DFT results

formula & symmetry & case & method & remark & result \\
\hline
Al$_{2}$Cu & I4/mcm, no. 140 & freestanding 1.12 nm (101) film, atomic layers: 18, termination: Al on Cu (both surfaces), as-cut outer layer spacing: 0.34 Å, adsorbate: N (ordered, top surface), coverage: 4.3 atoms/nm², temperature: 300 K, current direction: [010] & RPBE on rescaled r2SCAN geometries & not checked against measurements; partly reconstructed from the ideal cut & Sharvin conductance per unit width with E$_{F}$ shifted by -0.2 eV 7.43 G₀/nm; Sharvin conductance per unit width with E$_{F}$ shifted by -0.1 eV 6.96 G₀/nm; Sharvin conductance per unit width with E$_{F}$ shifted by +0.1 eV 6.22 G₀/nm; Sharvin conductance per unit width with E$_{F}$ shifted by +0.2 eV 6.00 G₀/nm \\
N$_{2}$/Ru(0001) with 2.5 acac nm⁻² preadsorbed & - & 1.59 nm² cell, acac: acetylacetonate & RPBE//rev-vdW-DF2 & the same calculation in rev-vdW-DF2 missed its lab check on clean surfaces; the clean surface's cell may differ in width & adsorption energy penalty vs. the clean surface (positive = weaker binding) 0.30 eV \\
cubic diamond (C) & - & complex formed by a single vacancy and a substitutional beryllium atom, total spin moment of 2 μB in the -2 charge state and 1 μB in the -3 charge state & HSE06 hybrid DFT & an unsure charge correction; from an extrapolated curve; such barriers missed their lab check, and real ones can be far lower & classical barrier to electron trapping by the defect in charge state -2, from configuration-coordinate curves 0.10 eV \\
single quintuple layer of Al$_{2}$S$_{2}$Se in the α-In$_{2}$Se$_{3}$ type with S-Al-Se-Al-S atomic sheets from the bottom & - & AbCaB stacking with sixfold metals and central anion centred, polar-form lattice & HSE06 on r2SCAN+rVV10 geometries & not checked against measurements & relative energy (polar phase set to zero) 109.77 meV per 5-atom cell \\
amorphous-phase Ga$_{2}$O$_{3}$ & - & O atom (of a hydroxyl; neighbours Ga at 1.88 Å (which has 4 O), Ga at 1.94 Å (5 O); H at 0.976 Å; 0.98 Å from the defect) at interstitial H (charge +1; as a hydroxyl; nearest metals Ga at 2.5 Å, Ga at 2.5 Å, Ga at 2.8 Å, Ga at 2.9 Å and Ga at 3.2 Å) & r2SCAN with half a core hole & such values missed their lab check; a learned potential made the glass; includes a lasting rearrangement of the glass & O K-edge XANES onset shift (same atom, with defect minus without) 1.30 eV; O K-edge XANES centroid shift (same atom, with defect minus without) 1.20 eV \\
HfO2 & Pca21 & Ti on Hf's site next to a vacancy of O, charge -2, spin 1, on the O site with 4 Hf at a mean 2.18 Å, about C1 symmetry, nucleus: Hf with 6 O at 2.06 to 2.22 Å, 3.21 Å from the atom with the most spin & r2SCAN on HSE06 geometries & hardly checked against measurements for such a metal; the electron may be partly the host's own; the isotropic part lacks core polarization & A$_{iso}$(¹⁷⁷Hf) -7.73 MHz; ¹⁷⁷Hf anisotropic hyperfine parameter b (A∥ = a + 2b) 0.53 MHz \\
aqueous conversion of [Hf(C9H6NO)(OH)(H2O)5]²⁺ (dodecahedral, singlet, ligand bound by 1 phenolic O and 1 ring N) to [Hf(C9H7NO)(OH)2(H2O)3]²⁺ (octahedral, singlet, ligand bound by 1 phenolic O, protonated at ring N) & - & balanced by liquid water; ligand, in any protonation state: 8-hydroxyquinolinate & r2SCAN-D4/SMD//B3LYP-D4 with no outer waters & not checked against measurements & standard Gibbs energy difference (products − reactants) at 25 °C -6.3 kJ mol⁻¹ \\
MgO & Fm-3m & Ti on Mg's site next to a vacancy of O, charge 0, spin 1, about C4v symmetry, nucleus: O with 5 Mg at 2.08 to 2.10 Å and 1 Ti at 2.27 Å, 2.27 Å from the atom with the most spin & HSE06 hybrid DFT & - & ¹⁷O principal hyperfine coupling constant (smallest in magnitude) -0.38 MHz; ¹⁷O A-tensor eigenvalue of intermediate magnitude -0.38 MHz; principal component of A(¹⁷O) with the largest absolute value 1.87 MHz; core contribution to the ¹⁷O Fermi contact term 0.66 MHz \\
Cu & Fm-3m, no. 225 & Cl randomly substituted for Cu, 12.0 defects per 100 lattice sites & DFT (PBEsol) & the lattice partly rebuilt itself on relaxing; a cell changed shape, which a film might not allow & RMS atomic displacement from lattice sites 1.09 angstrom; peak principal strain w.r.t. the perfect crystal of equal volume, any cell, error up to 2 percentage points 13.4 % \\
polar o-phase (Pca21) Hf$_{0.5}$Zr$_{0.5}$O$_{2}$ (101) film with 8 layers of metal ions and vacuum on both sides & - & polarized along c, alternating planes of hafnium and zirconium, 2 oxygen per 37 Å² of each face exchanged for 2 fluorine apiece & r2SCAN+rVV10 & not checked against measurements; it may have no barrier to the lower form; only metastable & average M–F_3c bond length on the positive polar face 2.29 angstrom; avg. Bader charge of F (CN = 3, +P surface) -0.79 e \\
one H atom on free-standing monolayer h-BN with a four-atom hole (one N and its three neighbours) & - & - & RPBE-D3(0) on r2SCAN+rVV10 geometries & barely checked against measurements & E$_{b}$ (most stable site, vs. free atom, positive when bound) 3.98 eV; deepest-site binding energy relative to ½ H$_{2}$ (negative if favourable) -1.70 eV; energy of the deepest site relative to adsorption on the pristine sheet -3.94 eV \\
SiBrI$_{3}$ on ZrSi$_{2}$(021) (axes c < a < b), Si termination & - & - & r2SCAN+rVV10//rev-vdW-DF2 & the same calculation in rev-vdW-DF2 missed its lab check on binding energies; an adsorbed state has a lower form, perhaps behind a barrier; some starts fell apart, so it may be short-lived & harmonic free energy of adsorption at 10 Pa and 200 °C 0.58 eV; harmonic free energy of adsorption at 10 Pa and 300 °C 0.83 eV; harmonic free energy of adsorption at 10 Pa and 400 °C 1.08 eV \\
Sb$_{2}$Te$_{3}$ & - & recoil event initiated on the antimony sublattice, tetradymite structure, 6-fold coordinated by Te, 140-atom supercell at 0 K, r2SCAN+rVV10 lattice constants, recoil ~3° from [0001] and 53° from a bond direction, impact parameter 2.2 Å with the Te atom 4.8 Å ahead, single trajectory at 4.38 eV recoil energy & HSE06 on r2SCAN geometries & not checked against measurements & maximum potential energy along the trajectory relative to the perfect crystal 3.50 eV \\
hydroxylated monoclinic ZrO2(001), with 7.5 bridging OH per nm² & - & reaction O-H* + Ti(NMe2)4 → O-Ti(NMe2)3* + HNMe2 (first ligand exchange), 1.07 nm² cell & r2SCAN+rVV10 & this method missed its lab check on barriers; no saddle was found; the barrier from the intact adsorbed state is unknown; the path ends above the lowest product, and the step's own rise may be far lower & maximum rise in energy from any state to a later one on the full reaction and desorption profile 0.46 eV \\
SiH$_{3}$Cl(ads) → SiH$_{2}$Cl(ads) + H(ads) on TiSi$_{2}$(111) (C54 phase, Si termination, F precoverage 15.4 nm⁻²) & - & simulation cell of 1.36 nm² in the surface plane & harmonic transition-state theory on RPBE//rev-vdW-DF2 & the layer has a lower arrangement that the search missed; the barrier may be too high, as the path starts above the reactants' lowest state; the surface itself rearranges; counts from the reactant's rearranged layer; the top may be too high, as its layer is in a higher form than the reactant's; may include a further rebuilding of the surface & log10(reaction probability per collision from the gas) at 300 °C, site blocking by the layer ignored -32.5 \\
InGaZnO$_{4}$ in a low-density amorphous state at 5.53 g/cm³ & - & Zn atom (neighbours O at 1.91, 1.96, 1.98 and 2.18 Å; nearest metal Ga at 2.78 Å; 3.26 Å from the defect) at an O vacancy (charge +2; the missing O was bonded to 1 In, 1 Ga and 2 Zn; nearest metals Zn at 1.5 Å, Ga at 2.3 Å, In at 2.4 Å, Ga at 3.2 Å and Zn at 3.3 Å) & LAK ΔSCF on r2SCAN geometries & not checked against measurements; a learned potential made the glass; without the cell's charged background, about 0.2 eV higher per unit of positive charge & Zn 2p core-level shift (CLS) from the mean Zn binding energy in the pristine film -0.22 eV \\
α-Al$_{2}$O$_{3}$ & R-3c, no. 167 & complex formed by silicon substituting for aluminum and nitrogen substituting for oxygen, charge -1, spin 1/2, about C1 symmetry, nucleus: Al with 5 O at 1.87 to 2.01 Å and 1 N at 1.92 Å, 3.25 Å from the atom with the most spin & r2SCAN on HSE06 geometries & this charge is never the stable one; the isotropic part lacks core polarization & ²⁷Al Fermi contact coupling A$_{iso}$ 20.6 MHz; axial part b of the aluminum-27 hyperfine interaction (A∥ = A$_{iso}$ + 2b) 0.97 MHz \\
dried a-SiO$_{2}$ with strained, exposed Si atoms and 1.4 free OH groups per nm² & - & surface O atom (bonded to Si, and to Si of the adsorbate; 0.9 Å below the adsorbate-free surface's top heavy atom) beside reacted SiH3(NMe2) (split into C2H8NSi (on O) and H (on Si)), coverage 0.69 × 10¹⁴ cm⁻² & HSE06 ΔSCF on r2SCAN+rVV10 geometries & its lab check passed, but had no case like this; one small patch, and a learned potential made the glass; the surface is metastable, as it has a lower form; other products may be lower & O 1s binding energy (referenced to the vacuum level of the adsorbate-free surface, calibrated to one measured line) 537.84 eV; oxygen 1s core-electron binding energy shift (ΔCEBE) from the same level in the substrate -0.32 eV \\
the reaction Cu(C2H5)* → Cu* + C2H5* on Al/Cu-terminated η2-CuAl(001) (axes b < c < a) & - & - & rev-vdW-DF2 & - & d$_{TS}$(Cu-C), breaking bond 3.34 angstrom; rigid-slab imaginary frequency at the first-order saddle point, given as a positive number 54 cm-1; q$_{Bader}$(ads) at the TS -1.26 e; ZPE difference between transition state and initial state 0.00 eV \\
Ta & Im-3m, no. 229 & vacancy-mediated migration of yttrium, replacing tantalum, with a tantalum-site vacancy as its partner & optB86b-vdW on r2SCAN geometries & the same calculation in r2SCAN missed its lab check on differences between solutes; may not be converged with the cell's size & activation energy for diffusion including vacancy formation, thermal equilibrium vacancies 3.15 eV; activation energy of diffusion at a fixed vacancy concentration -0.03 eV \\
unsupported (001) nanosheet comprising 6 cationic layers of antipolar Pbca-ZrO$_{2}$ & - & hkl with respect to a = 10.1 Å, b = 5.3 Å, c = 5.1 Å, bare surfaces, 1 Ti on Zr sites per 53 Å² supercell, dopants in the first cation layer & r2SCAN on r2SCAN+rVV10 geometries & the same calculation in r2SCAN+rVV10 missed its lab check & segregation energy ΔE$_{seg}$ with respect to the slab's middle layers (negative values favour segregation) -0.924 eV per Ti \\
amorphous In-Ga-Zn oxide (In:Ga:Zn = 1:3:2) & - & O atom (bonded to 2 Ga and 1 Zn; 2.71 Å from the defect) at interstitial H (charge -1; as H on metal; nearest metals Ga at 1.8 Å, In at 1.9 Å, Ga at 3.1 Å, Ga at 3.3 Å and Ga at 3.3 Å) & r2SCAN meta-GGA & not checked against measurements; a learned potential made the glass; usually not the lowest form at this charge; includes a lasting rearrangement of the glass; without the cell's charged background, about 0.2 eV higher per unit of positive charge; with the core hole its sign may differ & ΔE$_{B}$(O 1s, initial state) with respect to the pristine-film O average 0.04 eV; initial-state contribution to the O 1s binding energy shift, referenced to the same atom with no defect present -0.10 eV \\
a-GaZnO (Ga:Zn = 1:2) & - & O atom (bonded to 5 Zn; to 4 Zn without the defect; 2.90 Å from the defect) at interstitial H (charge -1; as H on metal; nearest metals Zn at 1.6 Å, Zn at 2.0 Å, Zn at 2.4 Å, Ga at 2.5 Å and Ga at 2.9 Å) & r2SCAN meta-GGA & such values missed their lab check; a learned potential made the glass; usually not the lowest form at this charge; includes a lasting rearrangement of the glass & ¹⁷O quadrupolar coupling constant C_Q -1.07 MHz; asymmetry parameter of the nuclear quadrupole interaction 0.84 \\
a-GaZnO (Ga:Zn = 5:1) & - & O atom (bonded to 3 Ga and 1 Zn at 1.86 to 2.23 Å), melt-quench model no. 3, without defects & HSE06 on r2SCAN geometries & such values missed their lab check; a learned potential made the glass & ¹⁷O quadrupolar coupling constant C_Q 3.55 MHz \\